Calculated properties

Formula, Symmetry, Method, Remark, Bulk modulus B [GPa]
CsAuF5, C2/m, PET-MAD-S 1.6 (machine-learned potential), -, 23
Cs2LiInI4, P2/m, PET-OMat-S+D3(BJ) (machine-learned potential), -, 14
La2PdCuGe2, P-6m2, GGA-PBEsol, -, 88
La2Ge2Se, R-3m, LDA, -, 75
LuScIn4S8, C2/m, PET-MAD-S 1.6 (machine-learned potential), -, 59
Ba3Sc2ZrS9, P-3m1, GGA-PBEsol, -, 68
InB3N4, P-43m, GFN1-xTB (tight binding), -, 249
CsNa2InCl6, R3, HISS, -, 15
HfZr3O8, P2/m, GAM, -, 191
Mg2ZrPt4Ge, P4/mmm, SevenNet-0 (machine-learned potential), doubtful: the cell is unstable against strain in DFT, 160
HfNbGe2, Imm2, PET-OMat-S (machine-learned potential), -, 121
Cd2Zn2S3Te, R3m, SG4, -, 58
BaPbSe2, P4/mmm, GGA-PBEsol, -, 46
NbPt2Se3Te3, P3m1, rVV10, -, 45
Li2PbS3, Imm2, GGA-PBEsol, -, 32
MoFeCoSi, F-43m, GGA-PBEsol, -, 259